Calculated properties

[harmonic transition-state theory on rev-vdW-DF2] reaction Cu(hfac)2* → Cu(hfac)* + hfac* on Al/Cu-terminated η2-CuAl(001) (axes b < c < a), hfac: hexafluoroacetylacetonate (remark: this method missed its lab check on barriers; it probably has a faster way to split; an earlier saddle may be higher): log10 of the forward rate constant in s⁻¹ (200 °C) = 9.8, log10 of the forward rate constant in s⁻¹ (300 °C) = 10.3, log10 of the forward rate constant in s⁻¹ (400 °C) = 10.7, log10 of the backward rate constant in s⁻¹ (300 °C, per site at unit coverages) = -2.1, log10 of the reaction probability per collision from the gas (300 °C) = 0.0
[HSE06 on r2SCAN geometries] non-crystalline In₂O₃, O atom (bonded to 4 In; 4.00 Å from the defect) at interstitial H (charge -1; as H on metal; nearest metals In at 1.8 Å, In at 2.0 Å, In at 3.1 Å, In at 3.2 Å and In at 3.2 Å) (remark: such values missed their lab check; a learned potential made the glass; usually not the lowest form at this charge): quadrupole coupling C_Q of ¹⁷O = 3.34 MHz